| Formula | Symmetry | Functional | Result |
|---|---|---|---|
| BaIrIn3 | Pnma | r2SCAN | N(E_F) with SOC 0.54 per eV per atom |
| U4PdGa12 | Im-3m | r2SCAN | N(E_F) with SOC 0.37 per eV per atom |
| TlAg2TeBr8 | P2/m | r2SCAN+rVV10 | N(E_F) with SOC 0.16 per eV per atom |
| HfZr2As3 | Immm | r2SCAN | N(E_F) with SOC 0.46 per eV per atom |
| YMgPt | P-62m | r2SCAN | N(E_F) with SOC 0.76 per eV per atom; SOC-corrected cohesive energy 4.64 eV per atom |
| Mg3MnIr2 | Fd-3m | r2SCAN | N(E_F) with SOC 0.28 per eV per atom; SOC-corrected cohesive energy 3.95 eV per atom |
| Au2MnIn | P2/m | r2SCAN | N(E_F) with SOC 0.32 per eV per atom |
| Ta2Nb3 | C2/m | r2SCAN | N(E_F) with SOC 1.25 per eV per atom; SOC-corrected cohesive energy 6.83 eV per atom |
| CrMnFeSb | F-43m | r2SCAN | N(E_F) with SOC 0.28 per eV per atom |
| RhPt | R-3m | r2SCAN | N(E_F) with SOC 1.51 per eV per atom; SOC-corrected cohesive energy 5.21 eV per atom |
| Ti2FeCoIr2Ga2 | P-4m2 | r2SCAN | N(E_F) with SOC 0.19 per eV per atom |
| URuGa | P-62m | r2SCAN | N(E_F) with SOC 1.00 per eV per atom |
| Sc2NiPt3 | Cmmm | r2SCAN | N(E_F) with SOC 0.33 per eV per atom; SOC-corrected cohesive energy 5.73 eV per atom |
| CaAgAu2Ga | I-4m2 | r2SCAN | N(E_F) with SOC 0.35 per eV per atom |
| Ta2Pd8Al | Immm | r2SCAN | N(E_F) with SOC 0.35 per eV per atom |
| MgPt2Al | P4/mmm | r2SCAN | N(E_F) with SOC 0.25 per eV per atom; SOC-corrected cohesive energy 4.89 eV per atom |
| Na5Sn2 | R-3m | r2SCAN | N(E_F) with SOC 0.26 per eV per atom |
| TiNb2Ir | Ama2 | r2SCAN | N(E_F) with SOC 0.71 per eV per atom; SOC-corrected cohesive energy 6.50 eV per atom |
| Ta2Nb3Au | P4/mmm | r2SCAN | N(E_F) with SOC 0.94 per eV per atom |
| NiCu2Sn4 | C2/m | r2SCAN | N(E_F) with SOC 0.33 per eV per atom |
| Ca4AgSnN2 | Amm2 | r2SCAN | N(E_F) with SOC 0.24 per eV per atom |
| MgIr4Ga3 | P4/mmm | r2SCAN | N(E_F) with SOC 0.14 per eV per atom |
| Au5AlSn4 | P-1 | r2SCAN | N(E_F) with SOC 0.36 per eV per atom |
| kappa-Hf9Mo4Fe | - | r2SCAN | N(E_F) with SOC 0.98 per eV per atom |
| RuPdPt2 | R-3m | r2SCAN | N(E_F) with SOC 1.29 per eV per atom |
| Ba2MgPt3Sb4 | P-4m2 | r2SCAN+rVV10 | N(E_F) with SOC 0.28 per eV per atom |
| ScHfZr2N4 | P2/m | r2SCAN | N(E_F) with SOC 0.28 per eV per atom; SOC-corrected cohesive energy 7.07 eV per atom |
| IrPd4In5 | P4/mmm | r2SCAN | N(E_F) with SOC 0.31 per eV per atom |
| Sc12Co6Sb | Im-3 | r2SCAN | N(E_F) with SOC 0.52 per eV per atom |
| AgGa5Bi | P4/mmm | r2SCAN | N(E_F) with SOC 0.33 per eV per atom |
| FeCo2Pt5 | Pbam | r2SCAN | N(E_F) with SOC 0.64 per eV per atom; SOC-corrected cohesive energy 5.14 eV per atom |
| Sm3Co4Sn13 | Pm-3n | r2SCAN | N(E_F) with SOC 0.36 per eV per atom |